{"compound": "short-circuited VN(111)/HfO₂(001)/VN(111) capacitor with a polar Pca2_1 film and N-terminated electrodes", "system": "abrupt monodomain MFM stack, ferroelectric of 8 cation layers, rs-VN strained to its lattice, P with respect to cubic fluorite", "method": "r²SCAN+rVV10", "remark": "the same calculation in HSE06 missed its lab check; an electrode reconstructed", "hole injection barrier at the electrode to which the polarization points [eV]": 0.66}